Simulation summary

* a single Cu adatom on monolayer 1T-HfS2: PBEsol (remark: the same calculation in r2SCAN+rVV10 missed its lab check on barriers) hopping diffusion barrier in the easiest direction 0.615 eV
* Al2Sc in Fd-3m, Al on Sc's site: r2SCAN + dilute-defect thermodynamics (remark: not checked against measurements) effective formation energy at low temperature (stoichiometric crystal) 1.59 eV
* Co_6/ML-WSe₂ (ML = monolayer), most stable structure that is 3D or stands on the surface: r2SCAN+rVV10 shortest Co-Co distance within the cluster 2.27 Å, shortest distance to a surface Se atom 2.26 Å, net Bader charge on the cluster 0.67 e, net Hirshfeld spin moment on the cluster 10.3 μB, adhesion energy against the free cluster frozen in this shape (positive if bound) 3.26 eV
* 2×1 reconstruction of the Si₀.₅Ge₀.₅ (100) surface terminated with one hydrogen per dimerized atom, reaction Si-H* + PH3 → Si-PH2* + H2, 1.22 nm² slab cell, gas phase at 10 Pa: transition-state theory on r2SCAN+rVV10 (remark: this method missed its lab check on sticking probabilities; one random arrangement of the alloy; with estimated vibrations) log10 of the net rate per site in s⁻¹, ignoring competing reactions (150 °C) -21.0, log10 of the net rate per site in s⁻¹, ignoring competing reactions (250 °C) -16.7, log10 of the net rate per site in s⁻¹, ignoring competing reactions (350 °C) -13.8, log10 of the net rate per site in s⁻¹, ignoring competing reactions (450 °C) -11.7
* Ca and Si co-doped wurtzite GaN (25% and 25% of cation sites, respectively), zero external stress, random alloy modelled by one Ga₂₄Ca₁₂Si₁₂N₄₈ SQS: HSE06 (remark: not checked against measurements) static permittivity perpendicular to c (at fixed strain) 10.63, static permittivity along c (at fixed strain) 11.60
* NMe3 adsorbed on Ru(0001), with a quarter layer of O in hcp hollows (2×2), molecularly adsorbed at 0.99 per nm²: r2SCAN+rVV10 shortest bond from adsorbate N to surface Ru 2.41 Å, largest change in C-N bond length on adsorption 0.030 Å
* amorphous HfO₂ surface with an OH density of 6.7 nm⁻², SnCl4 adsorbed, supercell area of 1.19 nm²: transition-state theory on optB88-vdW//r2SCAN+rVV10 (remark: not checked against measurements; one patch of a glass that a learned potential made) Arrhenius activation energy of molecular desorption (250 °C) 1.84 eV, log10 of the rate constant of molecular desorption in s⁻¹ (150 °C) -4.0, log10 of the rate constant of molecular desorption in s⁻¹ (250 °C) 0.2, log10 of the rate constant of molecular desorption in s⁻¹ (350 °C) 3.0, log10 of the rate constant of molecular desorption in s⁻¹ (450 °C) 5.0
* fourth transition state in the aqueous cleavage of the Si-Sn bond of SiF3-SnH3 (a cluster model of SiGeSn) by water, 3 further explicit waters, in pure water, associative path; at this point: H transfer: ωB97M-V/SMD//B3LYP-D4 intrinsic atomic orbital charge on the central Si 2.13 e, intrinsic atomic orbital charge on the leaving Sn 0.08 e
* rupture of the Si–N linkage upon NH₂O⁻ attack on Si(NH₂)₂(OH)–NHSiH₃ (a molecular model of silicon nitride) in aqueous media, 3 additional explicit water molecules, 1 M etchant, associative mechanism: B3LYP-D4/C-PCM (remark: this method missed its lab check; ωB97M-V's Si-N barriers are far below those from measured etch rates) Gibbs energy rise at 25 °C (between the two points that set ωB97M-V's barrier) 78.2 kJ/mol
* gaseous AlMe(OiPr)⁺, singlet, cation of: isopropoxo(methyl)aluminium: ωB97X-D3(BJ) Hirshfeld charge on the Al atom 0.98 e, Hirshfeld charge on the methyl ligand 0.05 e, Hirshfeld charge on the isopropoxo ligand -0.04 e
* gaseous PbOF2, name: difluorooxolead: ωB97X-D3(BJ) zero-point energy 0.141 eV
* N out-diffusion at Al-terminated RuAl(100), 1.4 at./nm² of N, subsurface-to-surface migration between the most stable sites, starting depth up to 2.15 Å: r2SCAN+rVV10 + harmonic transition-state theory on rescaled rev-vdW-DF2 geometries and vibrations (remark: not checked against measurements) log10 of the rate constant in s⁻¹ (200 °C) 0.7, log10 of the rate constant in s⁻¹ (300 °C) 2.9, log10 of the rate constant in s⁻¹ (400 °C) 4.4
* reaction Cu(dmap)* → Cu(CH3N(CH3)CH2C(CH3)O)* + H* on Cu(111), dmap: 1-dimethylamino-2-propoxide: optB88-vdW//rev-vdW-DF2 (remark: this method puts whole depositions too far uphill) reaction energy (each species adsorbed separately) 0.39 eV
* In-Ga-Zn oxide (amorphous, 2:3:1 metal atomic ratio), O atom (neighbours Ga at 1.92 Å (which has 5 O), In at 2.10 Å (3 O), In at 2.25 Å (5 O); 2.56 Å from the defect) at an O vacancy (charge +1; the missing O was bonded to 3 In; nearest metals In at 1.7 Å, In at 2.2 Å, In at 2.3 Å, Ga at 3.1 Å and Zn at 3.4 Å): LAK on r2SCAN geometries (remark: not checked against measurements; a learned potential made the glass; this form is never the stable one in HSE06) isotropic ¹⁷O hyperfine coupling -73.0 MHz, principal ¹⁷O hyperfine value (smallest in size) -56.0 MHz, principal ¹⁷O hyperfine value (middle in size) -56.0 MHz, principal ¹⁷O hyperfine value (largest in size) -108 MHz
* In-Ga-Zn oxide (amorphous, 3:1:1 metal atomic ratio), H atom (neighbours In at 1.84 Å (which has 5 O), In at 1.96 Å (4 O); nearest O at 2.79 and 2.80 Å) at an O vacancy holding one H (charge 0; as H on metal; the missing O was bonded to 3 In; nearest metals In at 2.0 Å, In at 2.1 Å, In at 2.1 Å, Ga at 3.5 Å and In at 3.8 Å): r2SCAN (remark: a learned potential made the glass; it may ionize in a larger cell; this form is never the stable one in HSE06) net s spin on the atom (in its PAW sphere) 0.025 electrons
* CCHCHC adsorbed on Ir(111) precovered with 3.9 O per nm², 1.03 nm² cell: r2SCAN+rVV10//rev-vdW-DF2 (remark: the same calculation in rev-vdW-DF2 missed its lab check on clean surfaces) formation energy (against CH4(g) and H2(g)) 4.51 eV, change in adsorption energy from the clean surface (positive if weaker) 0.43 eV
* O vacancy near the interface of La-doped HfO2/SiO2 on Si(001), 0.3 Å into the amorphous SiO2 from interface 3, the second interface of SiO2 with HfO2, total charge +1, reaction: H in the O vacancy → the vacancy + H on a nearby anion: r2SCAN + harmonic transition-state theory (remark: one path at one site in one model; only H's modes are counted; no tunnelling; not checked against measurements) kinetic isotope effect on the forward rate, hydrogen over deuterium (at 125 °C) 2.1, kinetic isotope effect on the forward rate, hydrogen over deuterium (at 400 °C) 1.7, kinetic isotope effect on the reverse rate, hydrogen over deuterium (at 125 °C) 4.0, kinetic isotope effect on the reverse rate, hydrogen over deuterium (at 400 °C) 2.4
* AlN(101̄0) fully covered with Al–NH₂ and N–H groups (one adsorbate per top-layer Al or N), band of the rock of CH3 bonded to N (the highest in wavenumber of 3 such; 3 modes per cell) at the reacting site after the step N-H* + Hf(NMe2)4 → N-Hf(NMe2)3* + HNMe2, simulation cell of 0.9 nm²: rev-vdW-DF2 (remark: not checked against measurements; the product may have lower forms) infrared intensity (per cell, field normal to the surface) 12 km/mol
* beta-gallium sesquioxide, carbon-on-oxygen substitution, 3-fold Ga-coordinated O site, mean distance 1.87 Å, total magnetic moment 1 μB for q = +5 and 0 μB for q = +4: r2SCAN (remark: it has rearranged away from the named sites; the same atoms are lower as another defect; an unsure charge correction; one vibration describes it poorly; one charge would lose its carrier to a band; the host also self-traps holes; from an extrapolated curve; such barriers missed their lab check, and real ones can be far lower) Marcus capture barrier (hole capture at charge +4) 0.56 eV
* gas-phase oxidative addition Ru(C2H5)Cp(CO) + CH3OH → RuH(C2H5)(CH3O)Cp(CO): transition-state theory with Eckart tunneling on PW6B95-D3(BJ)//ωB97X-D3(BJ) (remark: the same calculation in ωB97M-V missed its lab check on rates; may be far slower at low pressure) log10 of the rate constant in cm³ molecule⁻¹ s⁻¹ (100 °C, high-pressure limit) -28.5, log10 of the rate constant in cm³ molecule⁻¹ s⁻¹ (200 °C, high-pressure limit) -25.6, log10 of the rate constant in cm³ molecule⁻¹ s⁻¹ (300 °C, high-pressure limit) -23.7, log10 of the rate constant in cm³ molecule⁻¹ s⁻¹ (400 °C, high-pressure limit) -22.3
* dissociation step *Al(C₂H₅)₃ → *Al(C₂H₅)₂ + *C₂H₅ on the (110) facet of IrAl terminated by both Al and Ir: optB88-vdW//rev-vdW-DF2 (remark: the same calculation in rev-vdW-DF2 missed its lab check; a bond is so stretched that an adsorbate may be little more than its pieces; it probably has a faster way to split; no saddle, as the path falls straight to the products; the top lies below the separated reactants or products) energy of the proposed path's top above the adsorbed reactant -0.04 eV
* gas-phase protolysis Al(CH3CH(CH3)O)(CH3)2 + HCOOH → Al(HCOO)(CH3)2 + CH3CH(CH3)OH: ωB97X-D3(BJ) Al-O distance (reacting bond in the first reactant) 1.70 Å, Al-O Mayer bond order (reacting bond in the first reactant) 1.14, Hirshfeld charge on the Al in the first reactant 0.61 e, H-O distance (reacting bond in the second reactant) 0.97 Å, H-O Mayer bond order (reacting bond in the second reactant) 0.95
* gas-phase electron-impact dissociative ionization e + AlHI → AlI⁺ + H + 2e: CCSD(T)//ωB97X-D3(BJ) (remark: not checked against measurements) thermochemical threshold energy at 0 K 10.28 eV
* a free-standing (110) film of 4 cation layers cut from rutile (P42/mnm) TiO2, 2×1 cell, with 2 HCl taken up on each face per 38 Å² cell: r2SCAN+rVV10 (remark: not checked against measurements; these methods wrongly put other TiO2 phases below rutile) energy relative to the bulk rutile (P42/mnm) phase and free HCl at 0 K -25.8 meV per cation
* amorphous MoO3 with 4.1 OH per nm² (a model of molybdenum's native oxide), reaction O-H* + Mo(NtBu)2(NMe2)2 → O-Mo(NtBu)(NHtBu)(NMe2)2* (Mo(NtBu)2(NMe2)2 = bis(tert-butylimido)bis(dimethylamido)molybdenum), 1.46 nm² cell: r2SCAN+rVV10 (remark: one patch of a glass that a learned potential made) length of the new H-N bond in the product 1.02 Å, length of the new Mo-O bond in the product 2.32 Å
* vacancy-compensated Be-doped wurtzite AlN (Be on 18.8% of cation sites, vacancies on 6.25% of N sites), fully relaxed, single Al₃₉Be₉N₄₅ SQS, single domain: HSE06 (remark: the same calculation in r2SCAN+rVV10 missed its lab check) piezoelectric constant d33 5.8 pm/V, piezoelectric constant d31 -2.3 pm/V, piezoelectric constant d15 -2.3 pm/V, piezoelectric constant d33,f of a clamped film (along c) 4.29 pm/V
* CrB-type HfAl: PBEsol + Boltzmann transport (remark: the same calculation in r2SCAN missed its lab check) electron mean free path at 295 K, as ρλ over the phonon-limited resistivity (along a) 4.31 nm, electron mean free path at 295 K, as ρλ over the phonon-limited resistivity (along b) 4.36 nm, electron mean free path at 295 K, as ρλ over the phonon-limited resistivity (along c) 5.08 nm, current-weighted electron mean free path at 295 K (along a) 4.98 nm, current-weighted electron mean free path at 295 K (along b) 4.46 nm, current-weighted electron mean free path at 295 K (along c) 5.46 nm
* amorphous In-Ga-Zn oxide (In:Ga:Zn = 1:3:6), Zn atom (bonded to 4 O; 3.37 Å from the defect) at interstitial H (charge -1; as H on metal; nearest metals Ga at 1.6 Å, Zn at 1.9 Å, Zn at 2.6 Å, Ga at 2.7 Å and Ga at 3.1 Å): r2SCAN (remark: such values missed their lab check; a learned potential made the glass; usually not the lowest form at this charge) quadrupole coupling C_Q of ⁶⁷Zn 35.8 MHz, field-gradient asymmetry η 0.17
* Al3Sc in Pm-3m, free-standing 1.18 nm thick (111) film, 5 atomic layers, with 3.5 H atoms/nm² adsorbed in an ordered layer on the top face, 300 K, current along [10-1]: PBEsol on rescaled r2SCAN geometries (remark: not checked against measurements) ballistic conductance per width (Fermi level shifted by -0.2 eV) 5.20 G₀/nm, ballistic conductance per width (Fermi level shifted by -0.1 eV) 4.70 G₀/nm, ballistic conductance per width (Fermi level shifted by +0.1 eV) 5.48 G₀/nm, ballistic conductance per width (Fermi level shifted by +0.2 eV) 5.44 G₀/nm
* wurtzite gallium mononitride in P6₃mc, iron-on-gallium substitution neighboring a vacancy on the nitrogen sublattice, charge +1, spin 5/2, about Cs symmetry, nucleus: Ga with 4 N at 1.94 to 1.95 Å, 3.19 Å from the atom with the most spin, mean of 2 alike: PBEsol on HSE06 geometries (remark: the isotropic part lacks core polarization) isotropic ⁶⁹Ga hyperfine coupling a 11.8 MHz, axial ⁶⁹Ga hyperfine coupling b (A∥ = a + 2b) 1.59 MHz
* the reaction SiI3N(C(CH3)(NCH3))(CH3)* → Me-amd* + SiI3* on Si-terminated IrSi(011) (axes b < a < c), Me-amd: N,N'-dimethylacetamidinate: harmonic transition-state theory on rev-vdW-DF2 (remark: this method missed its lab check on barriers; a lower, chelated state may have been missed; the path may rise further; a lower path, on which other bonds change too, may exist; only an estimate, as no saddle converged; further bonds break past the saddle) log10 of the forward rate constant in s⁻¹ (200 °C) 6.8, log10 of the forward rate constant in s⁻¹ (300 °C) 7.8, log10 of the forward rate constant in s⁻¹ (400 °C) 8.6
* 4H-carborundum, iron-on-silicon substitution, 4H polytype, charge -2, spin 2, on the hexagonal site of Si, about Cs symmetry, nucleus: Si with 4 C at 1.81 to 1.91 Å, 3.08 Å from the atom with the most spin: PBEsol on HSE06 geometries (remark: sensitive to the k-mesh; the isotropic part lacks core polarization) isotropic ²⁹Si hyperfine coupling a -6.10 MHz, axial ²⁹Si hyperfine coupling b (A∥ = a + 2b) -0.62 MHz